amorphous SiO2 with 4.1 OH per nm², etch step (*O)SiCl3 + HF(g) → *OH + SiCl3F(g) (HF breaking the last Si-O back bond; once the site has reacted with 2 HCl), at the Si that starts bonded to O at 1.61, Cl at 2.01, Cl at 2.03 and Cl at 2.04 Å, whose 1.61 Å bond breaks, 1.45 nm² cell; HSE06-D3(BJ)//r2SCAN+rVV10 with a CCSD(T) cluster correction (remark: r2SCAN+rVV10 missed its lab check on barriers; one patch of a glass that a learned potential made; one site of one small amorphous model; the surface is metastable, as it has a lower form); reaction barrier measured from the adsorbed initial state 1.62 eV; ETS (relative to separated reactants) 1.02 eV; Ea,rev (from adsorbed products) 1.35 eV
surface reaction CH₃CCH_ads → CH₃CC_ads + H_ads on single-crystal Mo(111); rev-vdW-DF2 (remark: this method missed its lab check); intrinsic activation energy of the surface step, from the adsorbed reactant 0.54 eV; transition-state energy relative to the gas-phase reactant -2.65 eV
cubic cobalt silicide CoSi (P2₁3, No. 198), free-standing (100) slab, 0.66 nm thick,, film of 12 atomic layers, two mixed Co/Si surfaces cut 0.87 Å above the underlying Co/Si layer, top surface covered with an ordered fluorine adlayer of 5.2 atoms nm⁻²; RPBE on rescaled r2SCAN geometries (remark: functionals differ widely on its moments); Fermi-level DOS normalized per conductor atom 0.437 states/(eV atom)
wurtzite AlN with Sc on 12.5% of the cation sites, stress-free, one quasi-random Al42Sc6N48 cell; r2SCAN+rVV10; vL along c at constant D 10.19 km/s
Si-Si bond oxidation step with HO₂⁻(aq) for Si(OH)F-Si on a (100)-like edge of a ten-atom cage cluster cut from bulk Si and terminated with H, 3 extra explicit H2O, [etchant] = 1 M, multistep oxidation pathway; ωB97M-V/SMD//B3LYP-D4 (remark: this method missed its lab check; the change with temperature is unreliable; rough, as its top isn't a saddle); Gibbs energy of activation at 80 °C taken as the largest increase from the reactants or any preceding minimum 38.0 kJ/mol; log10 k (Eyring, per bond, k in s⁻¹, 80 °C, 1 M etchant) 7.2
S at the Σ11 (113)[1-10] STGB in fcc Rh, interstitially segregated, 8.35 solute atoms per square nanometre; r²SCAN (remark: the solute changed the boundary's structure); minimum S-Rh distance 2.26 angstrom; min. S-S interatomic distance, d_min 2.69 angstrom; Bader charge on the sulfur solute -0.28 e; normal expansion relative to the clean grain boundary 1.00 angstrom
one Au atom on free-standing graphene with a single C vacancy whose 3 rim atoms are replaced by N; rev-vdW-DF2 on r2SCAN+rVV10 geometries (remark: the same calculation in r2SCAN+rVV10 missed its lab check); binding energy at the global-minimum site with respect to the free atom, positive if bound 1.46 eV; energy of the transition state for crossing the sheet, with the free atom as zero 1.94 eV; energy change from an adatom on the pristine sheet to the most stable site -1.09 eV; relative energy of the pass-through transition state (zero: adatom on pristine sheet) 2.31 eV
amorphous In-Ga-Zn oxide (In:Ga:Zn = 4:1:1), O atom (bonded to 4 In; 2.42 Å from the defect) at an O vacancy holding one H (charge +1; as H on metal; the missing O was bonded to 4 In; nearest metals In at 2.0 Å, In at 2.3 Å, In at 2.6 Å, In at 2.6 Å and In at 3.5 Å); LAK on r2SCAN geometries (remark: such values missed their lab check; a learned potential made the glass); ¹⁷O C_Q -1.35 MHz
t-phase Hf₀.₅Zr₀.₅O₂ (P42/nmc) with 3.12% Ca (cation-site basis) and 1.56% compensating O vacancies (O-site basis), -1% biaxial strain relative to the polar phase's (001) plane, lowest-energy orientation for this phase, one Zr₁₆Hf₁₅CaO₆₃ SQS cell; r²SCAN (remark: the same calculation in r2SCAN+rVV10 missed its lab check); relative energy (polar Pca2_1 film = 0) 40.8 meV per formula unit
wurtzite GaN (P63mc), Mg on Ga's site next to O on N's site, in its lowest form at each charge; DD-r2SCAN (remark: not checked against measurements); relaxation volume in charge state 0 2.3 Å3; formation energy sensitivity to equibiaxial tensile strain in the (001) plane for the defect with charge 0, ∂E_form/∂ε -61 meV/%; strain sensitivity of the defect formation energy under [100] uniaxial tensile stress, signed minimum over orientations (q = 0) -21 meV/%; rate of change of the formation energy with uniaxial-stress tensile strain along [100], q = 0, highest value over orientations -19 meV/%
cubic rhodium silicide RhSi (P2₁3, No. 198), Clᵢ center; r2SCAN + defect scattering theory (remark: not checked against measurements; only the initial slope, as a whole at.% may add far less; may not be converged with the cell's size; a host atom left its site as it relaxed); dρ_0/dc (c → 0) 712 μΩ cm per at.%
an interstitial O2 molecule in amorphous In-Ga-Zn oxide (In:Ga:Zn = 2:1:3), at a site beside a void where it rests at charge 0 as a triplet O2 molecule, with O bonded to Zn at 2.29 Å, and O bonded to In at 2.55 Å; r²SCAN (remark: a learned potential made the glass; not checked against measurements, and a related check on crystals missed; one site in one model; includes a lasting rearrangement of the glass); effective electron–electron correlation energy U -0.04 eV
SiI₄/Ru(0001), clean surface, coverage 0.99 per nm², reacted: split into Si (on Ru) and 4 × I (on Ru), 4 I-Si bonds opened; r2SCAN+rVV10; non-local dispersion part of the adsorption energy -1.35 eV
Al(EtCp)I adsorbed on Al/Ir-terminated IrAl(110); rev-vdW-DF2 (remark: some starts fell apart, so it may be short-lived); net atoms-in-molecules (AIM) charge of the adsorbate 0.27 e; adsorption-induced work function change at a coverage of one adsorbate per 1.02 nm² -0.53 eV; highest harmonic vibrational frequency of the adsorbate 3064 cm⁻¹
polar o-ZrO₂ with 3.12% of the cations replaced by Ba and 1.56% of the O sites left vacant as compensation, (001) layer under equibiaxial strain of +2%, one Zr₃₁BaO₆₃ special quasi-random cell, domain-wall-free switching through Pbcm with oxygen displaced across the cation layers; GGA-PBEsol (remark: not checked against measurements); polarisation switching barrier 137.4 meV per formula unit; energy difference between the reversed and initial states at fixed dopant positions -0.1 meV per formula unit; spontaneous polarization Ps (half the switched charge along c) 67.1 μC cm⁻²
Si(110) surface with all other sites capped by H, band of the bend of SiH bonded to three Si (4 modes per cell) at the reacting site after the step SiH3Cl(g) → SiH3* + Cl* (at two bonded surface atoms (bare Si and bare Si)), cell area 1.3 nm²; r2SCAN+rVV10 (remark: not checked against measurements; this method's intensities are noisy on Si and Ge, and weak ones by twofold or more; the product may have lower forms); out-of-plane IR intensity per cell 2.0 km/mol
gas-phase reaction [Ag(iPr-fmd)]2 → 2 Ag(iPr-fmd), iPr-fmd: N,N'-diisopropylformamidinato; a collision-limit estimate on ωB97M(2)//PBE0-D3(BJ) (remark: not checked against measurements); log10 of an upper bound on the high-pressure rate constant in s⁻¹ at 200 °C -19.4; log10 of an upper bound on the high-pressure rate constant in s⁻¹ at 300 °C -12.4; log10 of an upper bound on the high-pressure rate constant in s⁻¹ at 400 °C -7.4
(110)-oriented RuAl with a clean surface, etch step HCl(g) → Cl (on 2 Ru) + H (on 2 Ru) (HCl breaking its H-Cl bond), 1.00 nm² surface cell; r2SCAN+rVV10 (remark: not checked against measurements; r2SCAN+rVV10's magnetism here may be an artefact); binding energy of the reactant on the surface before reaction (negative if bound) -0.49 eV
La_Al in an amorphous-Al₂O₃ stack with TiN(001) electrodes on both sides, in the a-Al₂O₃ dielectric, 8.5 Å from the terminating plane of the electrode at interface 1, first shell of 4 O, density per area 8.6×10¹³ cm⁻²; r²SCAN (remark: one site in one model; includes another atom's leaving its site); q at EF of the electrode 0.00 e; electrons donated by the defect to the electrode (Bader) -0.01; Bader charge on La 2.16 e; minimum bond length at the La atom (La–O bond) 2.27 angstrom
aqueous [SbCl₄(H₂O)]⁻ ion, five-coordinate, distorted square pyramid, S = 0; ωB97M-V/SMD//B3LYP-D4 with no outer waters; IAO-derived charge on the antimony atom 1.24 e; mean IAO charge of the coordinated chlorine atoms -0.58 e; net IAO charge on the coordinated water molecule 0.08 e; highest IAO charge on any H atom 0.422 e
C (Fd-3m, No. 227), periodically ordered alloy containing 1 Sn_C per 16 C lattice sites, charge-neutral C₁₅Sn cell with F-43m symmetry, under [111] uniaxial tensile stress, remaining stresses zero; r²SCAN; ε_trans along [1-10] at ε_axial = +6.2% -1.6 %; ε_trans along [1-10] at ε_axial = +7.5% -1.9 %
wurtzite AlN with B on 4.17% of the cation sites, (0001) film at 0% biaxial strain, one quasi-random Al46B2N48 cell, uniform polarization reversal through the layered hexagonal structure; DFT-LDA; spontaneous polarization Ps (half the switched charge along c) 138.2 μC cm⁻²
amorphous In-Ga-Zn oxide (In:Ga:Zn = 4:2:3), O atom (neighbours Ga at 1.90 Å (which has 4 O), Ga at 1.92 Å (4 O), In at 2.17 Å (3 O); 3.79 Å from the defect) at an O vacancy holding one H (charge 0; as H on metal; the missing O was bonded to 2 In and 1 Zn; nearest metals In at 1.8 Å, Zn at 2.0 Å, In at 2.2 Å, In at 3.5 Å and Ga at 3.5 Å); HSE06 on r2SCAN geometries (remark: a learned potential made the glass; it may ionize in a larger cell; this form is never the stable one in HSE06); local s spin magnetization inside the PAW sphere 0.004 electrons; p-projected spin density integrated over the atomic PAW sphere 0.039 electrons
monoclinic HfO₂ (P2₁/c, No. 14), Ir_Hf center, total magnetic moment 0 μB for q = -1 and 1 μB for q = -2; r²SCAN (remark: a lower electronic state was found; one charge is never the lowest (negative U); one vibration describes it poorly; from an extrapolated curve; such values missed their lab check); electron–phonon coupling strength (Huang–Rhys factor) in charge state -2, from the geometry of charge state -1 89